Computed values

Within r2SCAN+rVV10, the (21-30) surface of TaAl5 in P6322 is found to have a surface formation energy of 1.6 J m⁻².